First-principles data

We ran HSE06-D3(BJ)//r²SCAN+rVV10 on the reaction Al* + 3 F* + Ga(NMe2)3(g) → Al vacancy + AlF2(NMe2)(g) + GaF(NMe2)2(g) at a top Al atom (originally bonded to 3 F and 3 O) on fluorinated α-Al2O3(0001) with 10.2 F/nm² (in a rebuilt form of the surface, 1.37 nm² cell) (remark: r2SCAN+rVV10 missed its lab check on which materials etch; the starting site has a lower form; the surface has many rebuilt forms, and lower ones may exist) and found that its overall reaction energy per atom removed is 4.68 eV. We ran rev-vdW-DF2//r²SCAN+rVV10 on the reaction Zr* + 4 F* + 3 SiBr4(g) → Zr vacancy + ZrFBr3(g) + 3 SiFBr3(g) at a top Zr atom (originally bonded to 6 F) on β-ZrF4 (100) surface (1.54 nm² cell) (remark: r2SCAN+rVV10 missed its lab check on which materials etch) and found that its overall reaction energy per atom removed is 1.78 eV. When the reaction Al* + 3 F* + Hacac(g) → Al vacancy + AlF2(acac)(g) + HF(g) at a top Al atom (originally bonded to 5 F) on α-AlF3(11-20) (1.39 nm² cell) is calculated with rev-vdW-DF2//r²SCAN+rVV10 (remark: r2SCAN+rVV10 missed its lab check on which materials etch), the overall reaction energy per atom removed is 2.48 eV. When the reaction Sn* + 4 F* + HCOOH(g) → Sn vacancy + SnF3(HCOO)(g) + HF(g) at a top Sn atom (originally bonded to 6 F) on (001) surface of SnF4 (1.65 nm² cell) is calculated with RPBE//r²SCAN+rVV10 (remark: r2SCAN+rVV10 missed its lab check on which materials etch), the overall reaction energy per atom removed is 1.44 eV. We ran r²SCAN+rVV10 on the reaction Hf* + 4 Cl* + HBr(g) → Hf vacancy + HfCl3Br(g) + HCl(g) at a top Hf atom (originally bonded to 4 O and 3 Cl) on chlorinated monoclinic HfO2(-111), with 9.2 Cl per nm² (1.31 nm² cell) (remark: this method missed its lab check on which materials etch; includes the strain of a crowded layer; may include a rearrangement of the surface) and found that its overall reaction energy per atom removed is 1.51 eV. We ran rev-vdW-DF2//r²SCAN+rVV10 on the reaction Co* + 2 Cl* + 2 CH3CN(g) → Co vacancy + CoCl2(CH3CN)2(g) at a top Co atom (originally bonded to 5 Cl) on (10-14) surface of CoCl2 (1.49 nm² cell) (remark: not checked against measurements) and found that its overall reaction energy per atom removed is 0.34 eV. When the reaction Zn* + 2 F* + HNMe2(g) → Zn vacancy + ZnF(NMe2)(g) + HF(g) at a top Zn atom (originally bonded to 5 F) on (110) surface of ZnF2 (1.65 nm² cell) is calculated with r²SCAN+rVV10 (remark: this method missed its lab check on which materials etch), the overall reaction energy per atom removed is 4.60 eV. When the reaction Ni* + 2 Cl* + 2 CH3OH(g) → Ni vacancy + Ni(OCH3)2(g) + 2 HCl(g) at a top Ni atom (originally bonded to 5 Cl) on (10-14) surface of NiCl2 (1.44 nm² cell) is calculated with HSE06-D3(BJ)//r²SCAN+rVV10 (remark: r2SCAN+rVV10 missed its lab check on which materials etch), the overall reaction energy per atom removed is 4.86 eV.